Crystal	Case	Theory	Remark	Result
thermal ALD of RuSi on Ru/Si-terminated CsCl-type RuSi(110) from Ru(C6H6)(chd), then SiHCl3, then H2	doses: 10 Pa for 2 s then 100 Pa for 10 s then 100 Pa for 10 s, with 5 s purges, chd: 1,3-cyclohexadiene	a mean-field microkinetic model on r2SCAN+rVV10//rev-vdW-DF2 (worse than guessing on published processes)	this model missed its lab check; growth from the precursor alone may be false; the model has no sink for the precursor's carbon, so any that stays limits growth; some by-products' volatility is assumed; no growth of RuSi; that may be false, as this functional puts deposition too far uphill	net Ru deposition per ALD cycle at 100 °C 0.00 atoms/nm²; net Si deposition per ALD cycle at 100 °C 0.00 atoms/nm²
thermal ALD of Ru on Ru(10-15) using Ru(tmm)(CO)3 and O3	doses: 10 Pa for 2 s then 100 Pa for 10 s, with 5 s purges, tmm: trimethylenemethane	a mean-field microkinetic model on optB88-vdW//rev-vdW-DF2 (worse than guessing on published processes)	this model missed its lab check; every site acts as a step edge in the model; the precursor already loosens a ligand as it lands; the model has no sink for the precursor's carbon, so any that stays limits growth; saturation is unsure, as dense layers rebuild the surface; no growth of Ru, with solid RuO2 favoured; that may be false, as this functional puts deposition too far uphill; not yet steady	net Ru deposition per ALD cycle at 100 °C 0.00 atoms/nm²